Computed values

[MS1] NbCu3O4 (space group I-42m): formation energy = -1.22 eV/atom
[vdW-DF2] OCl2 (space group I41/amd): hole mass (harmonic mean over directions) = 1.871 m_e
[BEEF-vdW] Co4NbSc3 (space group P4/mmm): density of states within about 0.2 eV of the Fermi level = 0.625 states/eV per atom, spin polarisation near the Fermi level = 55.65 %, largest spin moment on one atom = 0.975 μB
[GGA-PBEsol] Cu5PtCo (space group R3m): density of states within about 0.2 eV of the Fermi level = 0.521 states/eV per atom, spin polarisation near the Fermi level = -35.92 %, largest spin moment on one atom = 1.615 μB